Simulation summary

SiCl2I* on Si-terminated TaSi2(10-12) / RPBE//rev-vdW-DF2 (remark: the same calculation in rev-vdW-DF2 missed its lab check) / E_f (vs. HCl(g), SiH4(g), HI(g), H2(g)): -2.20 eV
CH2C(CH2)N/NiSi(111) with mixed Ni/Si termination / optB88-vdW//rev-vdW-DF2 (remark: the same calculation in rev-vdW-DF2 missed its lab check; the surface itself rearranges) / ΔE_f (vs. CH4(g), NH3(g), H2(g)): 1.95 eV
one N atom replacing one O atom in a-Ga2O3, site mean, E_F set to the CBM, μ values = ½E(N2) and ½E(O2) / HISS (remark: a learned potential made the glass; not checked against measurements, and a related check on crystals missed; a single hole may be bound too weakly) / formation energy in charge state 0: 4.77 eV
SiHBr2 adsorbed on Sc/Si-terminated ScSi(010) (axes c < a < b) / RPBE//rev-vdW-DF2 (remark: the same calculation in rev-vdW-DF2 missed its lab check; the program warned about an electronic state; an adsorbate has partly split; some starts fell apart, so it may be short-lived) / ΔE_f (vs. HBr(g), SiH4(g), H2(g)): -2.80 eV
substitutional F on the O site in amorphous Ga-Zn-O (Ga:Zn = 1:1), relative to half a molecule each of F2 and O2, electron chemical potential at the CBM, O site with original nearest neighbours Ga at 1.92, 1.96 Å and Zn at 2.00, 2.21 Å / HISS (remark: a learned potential made the glass; not checked against measurements; one site in one model; the ion has left its site, so it's more like an interstitial near a neutral vacancy) / formation energy in charge state -1: 0.56 eV
atomic O adsorbed on Rh(111) precovered with 5.7 CO per nm², 1.57 nm² cell / r²SCAN+rVV10//rev-vdW-DF2 (remark: the same calculation in rev-vdW-DF2 missed its lab check on clean surfaces; the slab's lower magnetic state isn't used) / formation energy w.r.t. H2O(g) + H2(g): 0.39 eV
interstitial H near the interface of amorphous Al2O3 on β-Ga2O3(-201), 0.0 Å into the β-Ga2O3 from interface 2, bonded to 1 O at charge +1, bonded to 1 Ga at charge -1, Fermi level at the VBM of β-Ga2O3, against H2 molecules / HSE06 hybrid DFT (remark: one site in one model; the H stays a proton, with its electrons on the stack's own atoms; not checked against measurements) / defect formation energy in charge state 0: 1.59 eV
Ti(C6H6) adsorbed on Al-terminated γ-TiAl(110) / optB88-vdW//rev-vdW-DF2 (remark: the same calculation in rev-vdW-DF2 missed its lab check) / ΔE_f (vs. Ti(s), CH4(g), H2(g)): 4.45 eV
interstitial O in amorphous In-Ga-Zn oxide (In:Ga:Zn = 5:1:6), at a site where it rests at charge 0 as a peroxide ion, with O bonded to Zn at 2.15 Å, In at 2.26 Å, Zn at 2.45 Å, and O bonded to Zn at 2.01 Å, In at 2.23 Å, Ga at 2.32 Å, Fermi level at the conduction band minimum, against ½O2 / HSE06 hybrid DFT (remark: a learned potential made the glass; not checked against measurements, and a related check on crystals missed; a single hole may be bound too weakly; one site in one model; includes a lasting rearrangement of the glass) / formation energy in charge state -1: 1.00 eV
CH2CH* on Si-terminated Mo3Si(110) / r²SCAN+rVV10//rev-vdW-DF2 (remark: the same calculation in rev-vdW-DF2 missed its lab check) / formation energy w.r.t. CH4(g) + H2(g): 2.03 eV
O-site F dopant in low-density a-InGaZnO4 (5.24 g/cc), on O site, pre-defect bond distances to Ga/In/In = 1.87/2.11/2.15 Å, E_C − E_F = 0, w.r.t. ½F2 and ½O2 / HSE06 hybrid DFT (remark: a learned potential made the glass; not checked against measurements; one site in one model; in a larger cell the conduction band may take its electrons) / formation energy in charge state -1: 0.88 eV
V_O defect in the interface region of a-HfO2 on a-InGa3Zn2O8, interface 2, depth 6.3 Å into a-InGa3Zn2O8, CN(Ga) = 3, CN(Zn) = 1, Fermi energy at the a-InGa3Zn2O8 VBM, molecular O2 as reference / HSE06 hybrid DFT (remark: one site in one model; a nearby site is lower; a lower state of another sort isn't counted; a lower structure may be missing; not checked against measurements) / defect formation energy in charge state +2: -0.84 eV
Ni(dmap) adsorbed on Ni(111), dmap: 1-dimethylamino-2-propoxide / RPBE//rev-vdW-DF2 (remark: the same calculation in rev-vdW-DF2 missed its lab check) / E_form (ref. Ni(s), CH4(g), H2O(g), NH3(g), H2(g)): 6.25 eV
B adatom on Cu(111) / r²SCAN+rVV10//rev-vdW-DF2 (remark: the same calculation in rev-vdW-DF2 missed its lab check) / formation energy w.r.t. BH3(g) + H2(g): 0.76 eV
Sc(CH3)Cp2 adsorbed on Al/Sc-terminated Al3Sc(111) / rev-vdW-DF2 (remark: this method missed its lab check; some starts fell apart, so it may be short-lived) / ΔE_f (vs. Sc(s), CH4(g), H2(g)): 8.47 eV
MoI2 adsorbed on Mo(111) / r²SCAN+rVV10//rev-vdW-DF2 (remark: the same calculation in rev-vdW-DF2 missed its lab check) / ΔE_f (vs. Mo(s), HI(g), H2(g)): -5.48 eV